Simulation summary

According to HISS, As on Ga's site with added H near the interface of Al2O3 on cation-terminated In0.5Ga0.5As(001) (in In0.5Ga0.5As, 9.3 Å from the lower cation-terminated In0.5Ga0.5As(001)/Al2O3 interface (no. 2)) (remark: one site in one model; a metastable level in HSE06; the same calculation in HSE06 missed its lab check) has an energy of the 0/-1 transition level relative to the valence-band edge of In0.5Ga0.5As of 0.83 eV.